Calculated properties

[DFT-HSE06] zircon-type ZrSiO4, Pb substituting for Si (Pb_Si) (remark: this charge state isn't settled): shortest Pb–O separation, defect charge +4 = 1.95 Å, distance of the Pb atom from the lattice site, charge +4 = 1.64 Å, shortest Pb–O separation, defect charge +3 = 1.93 Å, distance of the Pb atom from the lattice site, charge +3 = 1.37 Å, shortest Pb–O separation, defect charge 0 = 1.95 Å, distance of the Pb atom from the lattice site, charge 0 = 0.07 Å
[DFT-HSE06] HfSiO4 (I4_1/amd), Pb substituting for Si (Pb_Si) (remark: this charge state isn't settled): shortest Pb–O separation, defect charge +4 = 1.95 Å, distance of the Pb atom from the lattice site, charge +4 = 1.62 Å, shortest Pb–O separation, defect charge +3 = 1.93 Å, distance of the Pb atom from the lattice site, charge +3 = 1.34 Å, shortest Pb–O separation, defect charge 0 = 1.92 Å, distance of the Pb atom from the lattice site, charge 0 = 0.15 Å